| compound | symmetry | case | functional | density of states within about 0.4 eV of the Fermi level [states/eV per atom] |
|---|---|---|---|---|
| La5Pb3Se | P6_3/mcm | neutral Xe interstitial defect, 36-atom supercell | DFT (r2SCAN) | 0.664 |
| As3Ca2Rh4Ti | P-4m2 | - | BEEF-vdW | 0.615 |